- InTe (111) grown on Y<sub>5</sub>Si<sub>3</sub> (0001): r2SCAN+rVV10 work of interfacial separation 2.38 J m-2, closest atomic contact across the interface 2.97 angstrom, work function difference (InTe minus Y<sub>5</sub>Si<sub>3</sub>) 2.58 eV
- CoPt (001) grown on AlAs (100): r2SCAN+rVV10 (remark: this method failed a lab check: work of separation) work of interfacial separation 3.05 J m-2
- BeAl<sub>2</sub>O<sub>4</sub> (101) grown on MoSe<sub>2</sub> (0001): r2SCAN+rVV10 work of interfacial separation 0.426 J m-2, closest atomic contact across the interface 2.40 angstrom, interfacial dipole shift 0.206 eV
- FeSi (100) grown on hexagonal MoTe<sub>2</sub> (0001): r2SCAN+rVV10 work of interfacial separation 1.15 J m-2, closest atomic contact across the interface 2.44 angstrom, interfacial dipole shift 0.311 eV